Simulation summary

According to HSE06, Pd substituting for Au in MgYAuCu [F-43m] (1 in 8) has a density of states within about 0.4 eV of the Fermi level of 0.533 states/eV per atom.
At the GGA-PBEsol level, a substitutional N impurity at the O site (site 7 of 8) in Ca2 O8 Ru3 [P1] (1 of 16 replaced) (remark: doubtful: the moment doesn't fit the electron count, so bands are partly filled on this k-mesh) shows a density of states within about 0.4 eV of the Fermi level of 0.474 states/eV per atom, a spin polarisation near the Fermi level of -7.73 %, a net spin moment of the cell of 2.65 μB and a largest spin moment on one atom of 0.792 μB.
According to WC, a substitutional Ni impurity at the Ag site in α′-Ag3In (with 16.7% nickel) has a density of states within about 0.4 eV of the Fermi level of 0.396 states/eV per atom.
At the HSE06 level, Mg4Pd3In [P4/mmm] shows a density of states within about 0.4 eV of the Fermi level of 0.291 states/eV per atom.